Calculated properties

At the DD-PBE0 level, Cl_O in amorphous In-Ga-Zn-O (In:Ga:Zn = 2:3:1) (O site, originally CN = 3 with r(O–Ga) = 1.85, 2.02 Å and r(O–In) = 2.09 Å) (remark: a learned potential made the glass; not checked against measurements; one site in one model) shows a transition level below conduction band (+1/-1) of -0.82 eV.
At the optB88-vdW on rev-vdW-DF2 geometries level, an ordered monolayer of the phosphonic acid C2H7O3P (R-PO(OH)2 → RPO3H* + ½ H2, R = ethyl) on clean Co(0001) (4.76 molecules/nm², 1 per cell) (remark: not checked against measurements) shows a reaction energy per molecule (from the uncoated surface and the gas, negative if favourable) of -2.02 eV.
At the B2GP-PLYP-D3(BJ)//ωB97X-D3(BJ) level, the gas-phase dissociative ionization e⁻ + RhCp(py) → Rh(py) + Cp⁺ + 2 e⁻ (py: pyridine) (remark: not checked against measurements) shows a thermochemical threshold energy at 0 K of 12.37 eV.
According to HSE06 (partly with r²SCAN force constants) + T-matrix and Boltzmann transport, a substitutional Nb impurity at the C site in 4H-silicon carbide (polytype 4H, site C(k), defect charge +1, Nb off-site after relaxation, defect density 1e20 cm^-3, scattering by free carriers excluded) (remark: the same calculation in r2SCAN missed its lab check on dopants that give free carriers; the defect's scattering is probably a little low; from a small supercell, whose images affect the defect strongly) has a mean phonon-defect scattering rate from the force-constant change alone (2 THz) of 0.27 ns⁻¹, a mean phonon-defect scattering rate from the force-constant change alone (3 THz) of 1.4 ns⁻¹, a mean phonon-defect scattering rate from the force-constant change alone (4 THz) of 5.2 ns⁻¹, a mean phonon-defect scattering rate from the force-constant change alone (6 THz) of 120 ns⁻¹, a mean phonon-defect scattering rate from the force-constant change alone (8 THz) of 170 ns⁻¹ and a mean phonon-defect scattering rate from the force-constant change alone (12 THz) of 210 ns⁻¹.
At the TASK level, V_O with 2 N substituting for 2 adjacent O, near the amorphous Al₂O₃/amorphous InGaZnO₄ interface (distance from interface 1 into the amorphous Al₂O₃: 0.6 Å) (remark: one site in one model; one charge is only metastable; includes a wider rearrangement of the stack; the same calculation in HSE06 missed its lab check) shows a transition level above valence band of amorphous InGaZnO4 (+3/+2) of 0.19 eV.
According to ωB97M-V/SMD//B3LYP-D4 with no outer waters, the aqueous conversion of [Sc(OH)3(H2O)3] (distorted octahedral, singlet) to [Sc(OH)3(H2O)2] (trigonal bipyramidal, singlet) (balanced by liquid water) (remark: not checked against measurements) has a standard Gibbs energy change at 25 °C of 12.7 kJ/mol.
At the scalar-relativistic r²SCAN level, an isolated pair of neutral Ne and S atoms (lowest electronic state found, classical scattering by the repulsive part of the potential, S striking Ne at rest, by laboratory energy) (remark: not checked against measurements) shows a nuclear stopping cross section (at 259 eV) of 272 eV Å², a nuclear stopping cross section (at 777 eV) of 476 eV Å², a nuclear stopping cross section (at 2589 eV) of 705 eV Å² and a nuclear stopping cross section (at 7766 eV) of 838 eV Å².
According to r²SCAN with HSE06 band edges, a substitutional Hf impurity at the Sc site in bixbyite scandium oxide (Wyckoff 24d, CN = 6 (O), d_avg = 2.12 Å, μi = μi(elemental phase)) (remark: not checked against measurements) has a formation energy with Fermi level in mid gap of -0.58 eV and a most stable charge with Fermi level in mid gap of 1 e.
At the r²SCAN+rVV10 level, a wurtzite GaN(0001) film sandwiched between Si-terminated NiSi₂(111) electrodes under short-circuit conditions (8 cation planes thick, fluorite-type NiSi2 strained to fit the film, abrupt single-domain model, at the interface that the polarization points away from) (remark: not checked against measurements) shows a distance from the film's outermost cations to the electrode's first plane of 2.42 Å, a buckling of the electrode's first plane of 0.01 Å, a Bader charge of the nearer half of the electrode of 5.80 e/nm², a mean Bader charge of the film's outermost N of -1.73 e and a greatest height of the film's N beyond its outermost cations of 0.68 Å.
According to LC-ωPBE-D3(BJ)/SMD//B3LYP-D4 with no outer waters and a literature proton hydration energy, the aqueous conversion of Sn(OH)₄(H₂O)₂, HSO₄⁻ and H⁺ into Sn(SO₄)(OH)₂(H₂O)₃ plus H₂O (ligand, in any protonation state: sulfate) (remark: not checked against measurements, and ωB97M-V/SMD's mean absolute error on binding constants is 8.1 log units) has a log10 of the equilibrium constant at 25 °C of 6.0.
At the optB88-vdW//rev-vdW-DF2 level, the reaction CH3CH2CHC* → CH3CHCHC* + H* on Si-terminated ZrSi2(021) (axes c < a < b) (remark: not checked against measurements) shows a reaction energy (each species adsorbed separately) of -0.31 eV.
According to rev-vdW-DF2, the CH₃C adsorbate layer on the Si termination of TiSi(210) (axis convention b < c < a) (surface cell area 0.97 nm²) has a work function (7.2 per nm²) of 3.65 eV, a mean Bader charge per adsorbate (7.2 per nm²) of -1.37 e, a work function (8.2 per nm²) of 3.29 eV and a mean Bader charge per adsorbate (8.2 per nm²) of -1.61 e.